DFT results

ordered InP0.75As0.25 (space group I-42m)
functional: HSEsol
calculated min. direct gap: 1.073 eV

BaMg2P2 (space group P-3m1)
functional: HSE06@PBE
calculated min. direct gap: 2.528 eV

zinc-blende CdS (space group F-43m)
functional: PBEsol
calculated min. direct gap: 1.014 eV
experimental value: band gap 2.46 eV (zincblende, 298 K)

NaN3 (space group R-3m), +0.8% biaxial strain in the (0001) plane
functional: LDA
calculated min. direct gap: 4.346 eV